Computed values

compound  symmetry  system  method  remark  net magnetic moment μ [μ_B/atom]  observed
C14 Be2Fe  P63/mmc  (10-10) surface, 3.6 Å film  PBEsol  -  0.7  -
Bi2RuFeO6  R3  -  PBEsol  -  0.4  -
bcc nickel  -  -  WC  -  0.5  Ni (bcc, Im-3m): saturation moment per atom 0.52 μB (film, grown on GaAs(100), thickness up to 3.5 nm)
L10 iron platinum(101) surface  -  17.5 Å film  WC  -  1.6  -
VTaO4(100) surface  Cmmm  13.2 Å film  r2SCAN  -  0.3  -
KRbMn2F6  Fm-3m  -  HSE06  not the ground state  1.0  -
Fe4TeSeO12  Cmmm  -  HSEsol  -  0.2  -
MnZnS2  -  film, in (110) orientation,, about 7 Å thick ({100} on the underlying cubic axes), with Ba for the outermost Mn  PBE+rVV10L  -  0.4  -
VPtSi(110) surface  F-43m  4.1 Å film  RPBE  -  0.4  -
BaSrCu4B4O12  I422  -  SCAN  not the ground state  0.2  -
FeCo4(100) surface  C2/m  10.7 Å film  PBEsol  -  1.8  -
CoAg(10-10) surface  R-3m  3.9 Å film  PBEsol  -  0.9  -
cobalt metal(110) surface  Fm-3m  6.1 Å film  PBEsol  -  1.7  -
MnCoIn2  P4/mmm  -  PBEsol  -  1.0  -
iron monoboride(001) surface  Pnma  7.9 Å film  PBE  -  0.8  -
molybdenum(IV) oxide  -  film, in (100) orientation,, about 9 Å thick, with S for the outermost O  PBEsol  doubtful  0.3  -